Calculations on the band of the bend of CH bonded to two C and Ru (mixed with the C-C stretch of CH bonded to two C and Ru; the 4th highest in wavenumber of 7 such; 2 modes per cell) at the reacting site after the step Ru(chd)(CO)3 → Ru(chd)(CO)2* + CO (chd = 1,3-cyclohexadiene) on α-Al2O3(0001) (hydroxylated, bridging OH: 15.3 nm⁻²) (1.4 nm² surface cell) with PBEsol (remark: such values missed their lab check in r2SCAN+rVV10; the product may have lower forms) yield a harmonic wavenumber (intensity-weighted mean) of 1075 cm-1. With r²SCAN, we obtain for copper (Fm-3m, No. 225) ([211] tensile deformation with full transverse and shear relaxation) a volume change (at 1% tensile strain) of 0.3 %, a volume change (at 2.5% tensile strain) of 0.9 %, a volume change (at 5% tensile strain) of 1.9 % and a volume change (at 7.5% tensile strain) of 2.9 %. Calculations on Au replacing Al in Al7N8Sc (Cm, No. 8) (alloy with ordered site occupancy, 2a crystallographic site with 4 adjacent nitrogen atoms, 1.91 Å away on average) with r²SCAN with HSE06 band edges (remark: such peaks were too low in GaN) yield an emission peak if radiative (electron capture at charge -1) of 2.16 eV. With RPBE on rescaled r²SCAN geometries, we obtain for (100) cleavage through a layer of substitutional Mo on Ti sites in titanium nitride (Fm-3m, No. 225) (2.79 Mo/nm² (1 per 4 in-plane primitive cells), charge-neutral cell, cleaved between planes 2.12 Å apart, Ti and N in the outermost layer of both faces) (remark: not checked against measurements) a change in the rigid work of separation per Mo atom (from the pure crystal's) of 0.15 eV, a peak traction (in rigid separation, estimated at r2SCAN's peak opening) of 28.3 GPa and a relative change in the peak traction (from the pure crystal's, estimated at r2SCAN's peak opening) of 5.0 %. With rev-vdW-DF2//r²SCAN+rVV10, we obtain for the removal of one surface atom as SiI4(g) on I-covered 4H-SiC(11-20) (bare starting surface, 7.5 I nm⁻²) (1.07 nm² supercell) (remark: not checked against measurements; an upper bound) a removal energy (at the easiest site found, with any ligands taken from the surface) of 3.03 eV. With r²SCAN molecular dynamics, we obtain for the recoil ejection of SiCl from the surface of β-Si3N4 (0001) face with 6.0 Cl/nm² plus 6.0 NH/nm² (outward-normal kick to SiCl (3× Si-N surface bonds, Si at −1.80 Å relative to the highest atom), 1.50 nm² cell area, 0 K, one trajectory, 33.22 eV recoil, fragment comprising the kicked atoms and ligands that remained bound to them, less any that dissociated) a magnetic moment within the departing fragment's atomic spheres (at 5.39 fs) of 0.00 μB, a magnetic moment within the departing fragment's atomic spheres (at 10.87 fs) of 0.00 μB, a magnetic moment within the departing fragment's atomic spheres (at 16.49 fs) of 0.30 μB, a magnetic moment within the departing fragment's atomic spheres (at 23.2 fs) of 0.07 μB, a magnetic moment within the departing fragment's atomic spheres (at 29.08 fs) of 0.00 μB and a magnetic moment within the departing fragment's atomic spheres (at 36.12 fs) of 0.01 μB. Calculations on a Zn atom (bonded to 4 O; to 5 O without the defect; 3.64 Å from the defect) at interstitial H (charge -1; as a hydroxyl; nearest metals In at 2.6 Å, Ga at 2.6 Å, In at 2.7 Å, Ga at 2.8 Å and In at 2.8 Å) in amorphous In-Ga-Zn-O (In:Ga:Zn = 2:3:1) with r²SCAN (remark: not checked against measurements; a learned potential made the glass; metals trap two of the electrons, and in HSE06 such forms are almost never as stable as charge +1; includes a lasting rearrangement of the glass; without the cell's charged background, about 0.2 eV higher per unit of positive charge; with the core hole its sign may differ) yield an initial-state Zn 1s binding-energy shift (relative to its element's mean in the defect-free film) of -0.05 eV and an initial-state Zn 1s binding-energy shift (relative to the same atom without the defect) of -0.23 eV. With optB88-vdW on rev-vdW-DF2 geometries, we obtain for an ordered monolayer of the carboxylic acid C3H6O2 (R-COOH → RCOO* + ½ H2, R = ethyl) on clean Rh(111) single-crystal surface (packing density 5.36 molecules/nm², 1 per supercell) (remark: not checked against measurements; noisy by about 0.05 eV) a work function of the uncoated surface of 5.46 eV. Calculations on the reaction Br* + H* → HBr(g) (recombinative desorption) at neighbouring atoms of two dimers in one row (Ge-Br and Sn-H) on H/Ge(001)-(2×1), H-covered everywhere but the reaction site (2.56 nm² supercell) with r²SCAN+rVV10 (remark: not checked against measurements) yield a reaction energy (to the separated products) of 2.12 eV, a reaction energy (to the adsorbed products, before desorption) of 1.76 eV and a desorption energy of the gaseous product of 0.37 eV. Calculations on gallium(II) sulfide (P63/mmc, No. 194) (β-GaS structure, uniaxial tensile stress along [0001]) with r²SCAN+rVV10 (remark: not checked against measurements; the structure may change to another form before the highest stress) yield an engineering tensile strain at the peak stress of 6.7 %. With r²SCAN+rVV10//rev-vdW-DF2, we obtain for the reaction Mo((CH3)3CN)2(HN(CH3)2)(NH)* → Mo((CH3)3CN)2(NH)* + HN(CH3)2* on Mo/N-terminated β-Mo2N(001) (remark: this method puts whole depositions too far uphill) a reaction energy (each species adsorbed separately) of -0.84 eV. Calculations on the gas-phase abstraction Rh(EtCp)(CO)2 + O → Rh(cyclo[C(CH2CH2)CHCHCHCH])(CO)2 + OH with ωB97X-D3(BJ) yield a reaction entropy at 298 K and 1 bar of 32.3 J/(mol K) and a zero-point contribution to the reaction enthalpy of -17.9 kJ/mol. Calculations on the reaction O-SiH(NMe2)2* + H2O → O-Si(NMe2)2(OH)* + H2 (co-reactant's ligand exchange; following O-H* + SiH(NMe2)3 → O-SiH(NMe2)2* + HNMe2; the grafted Si is bonded to one O of the surface) on hydroxylated α-cristobalite SiO2(101) (single silanols, 4.9 OH/nm²) (cell area 1.63 nm²) with RPBE//r²SCAN+rVV10 (remark: not checked against measurements; includes a rearrangement after desorption) yield a desorption energy of the gaseous product of -0.81 eV. Calculations on the reactant complex of the gas-phase insertion ScCp2Cl + SiCl2 → Sc(SiCl3)Cp2 (singlet spin state) with PW6B95-D3(BJ)//ωB97X-D3(BJ) (remark: not checked against measurements) yield an enthalpy at 298 K relative to the separated reactants of -121.9 kJ/mol. With HISS, we obtain for Al on Si's site next to Al on Si's site in diamond cubic Si (Fd-3m) (net spin 0 μB at charge 0 and 1 μB at charge -1) (remark: such values missed their lab check) an emission width at 0 K (electron capture at charge 0) of 0.26 eV and an emission width at 0 K (hole capture at charge -1) of 0.19 eV. Calculations on an O atom (bonded to 2 In and 1 Zn at 2.02 to 2.34 Å) in amorphous In-Zn-O with In:Zn = 2:1 (quenched structure 6, no defects) with LAK on r²SCAN geometries (remark: such values missed their lab check; a learned potential made the glass) yield a quadrupole coupling C_Q of ¹⁷O of -4.86 MHz. Calculations on a surface Si atom (bonded to 2 Si and 3 Ti, and to O of the adsorbate; level with the adsorbate-free surface's top heavy atom) beside intact adsorbed HCHO on TiSi2(001) (Strukturbericht C54, clean surface) (surface coverage 0.64 nm⁻²) with RPBE ΔSCF on r²SCAN+rVV10 geometries (remark: its lab check passed, but had no case like this; the thin slab distorts; the surface is metastable, as it has a lower form) yield a core-level Si 2p3/2 binding energy (from the Fermi level, calibrated to one measured line) of 99.83 eV and a core-level Si 2p3/2 binding-energy shift (relative to the substrate's own line) of 0.75 eV. With HSE06 on r²SCAN geometries, we obtain for an In atom (bonded to 4 O and 1 H; to 6 O without the defect; 1.91 Å from the defect) at an O vacancy holding one H (charge +1; as H on metal; the missing O was bonded to 4 In; nearest metals In at 2.0 Å, In at 2.3 Å, In at 2.5 Å, In at 2.9 Å and Zn at 3.4 Å) in amorphous In-Zn-O with In:Zn = 5:1 (remark: such values missed their lab check, which had only other elements; a learned potential made the glass) a quadrupole coupling C_Q of ¹¹⁵In of 144 MHz. Calculations on Ti at the coincidence interface of Ir(111) with Al-terminated α-Al2O3(0001) (one solute atom per 0.77 nm², matched at 3:1 surface cells, rotated by 30°, Al2O3 strained by -1.1% and -1.1%) with PBEsol (remark: not checked against measurements; an idealized interface, with no sites tried inside the Al2O3; the cell's two interfaces act on each other across the thin layer) yield a segregation energy from a substitutional site in bulk Ir (negative if bound) (most stable site) of -0.54 eV. Calculations on the ligand redistribution SnH3(CH3)(g) + BH3(g) → SnH4(g) + BH2CH3(g) with ωB97M-V//ωB97X-D3(BJ) (remark: not checked against measurements) yield a reaction enthalpy at 298 K of -35.1 kJ/mol, a Gibbs energy of reaction at 100 °C and 1 bar of -36.8 kJ/mol, a Gibbs energy of reaction at 200 °C and 1 bar of -37.2 kJ/mol, a Gibbs energy of reaction at 300 °C and 1 bar of -37.5 kJ/mol and a Gibbs energy of reaction at 400 °C and 1 bar of -37.9 kJ/mol. With RPBE on r²SCAN geometries, we obtain for Re replacing Ti in titanium trialuminide (I4/mmm, No. 139) (remark: not checked against measurements) a solution energy (against bulk Re and bulk Ti) of 0.58 eV. With transition-state theory on PBEsol with r²SCAN+rVV10's prefactor, we obtain for a lone Os ad-atom on Pt(100) (remark: the same calculation in r2SCAN+rVV10 missed its lab check on barriers; the adatom is metastable, as it's lower once it enters or rearranges the surface) a rate per path of hopping in the easiest direction (25 °C) of 7.6e-17 s⁻¹, a rate per path of hopping in the easiest direction (100 °C) of 4.2e-11 s⁻¹, a rate per path of hopping in the easiest direction (250 °C) of 0.00014 s⁻¹ and a rate per path of hopping in the easiest direction (400 °C) of 0.61 s⁻¹. Calculations on an ordered monolayer of the carboxylic acid C3H6O2 (R-COOH → RCOO* + ½ H2, R = ethyl) on clean Al(111) single-crystal surface with rev-vdW-DF2 (remark: this kind of calculation missed its lab check) yield a packing density with the lowest energy per molecule (out of 3.63, 4.15 and 4.84) of 4.84 molecules/nm². With HSE06, we obtain for Y replacing Zr in HZO (Pc, No. 7) (polar orthorhombic phase, Hf and Zr in alternate (001) planes, charge 0, spin 1/2, about C1 symmetry, nucleus: Zr with 7 O at 1.98 to 2.27 Å, 3.12 Å from the atom with the most spin) (remark: a lower, rearranged state exists) a quadrupole coupling eQVzz/h of ⁹¹Zr of 26.9 MHz, a field-gradient asymmetry η of 0.54, a net spin on the atom (in its Voronoi cell) of -0.006 electrons, a net s spin on the atom (in its PAW sphere) of -0.001 electrons and a net d spin on the atom (in its PAW sphere) of -0.004 electrons.